At the DFT-LDA level, PbLaAgSeTe2 (Cmcm) (remark: doubtful: it includes the strain energy of another functional's geometry) shows an E_f of -0.81 eV per atom.
According to SG4, Cs2Na2OAt2 (I4/mmm) has a c33 of 11.57 GPa, a c44 of 1.76 GPa and a ν_VRH of 0.288.